| Compound | Symmetry | Functional | Remark | Electron effective mass [m_0] |
|---|---|---|---|---|
| NaLiSn2F6 | R3 | LDA | - | 0.65 |
| orthorhombic Al5As3Se3 | Pmm2 | r²SCAN | doubtful | 0.34 |
| monoclinic Cd3Mg2Se3Te3Zn | Cm | WC | - | 0.09 |
| rhombohedral Br2CaZn | R-3m | WC | - | 0.82 |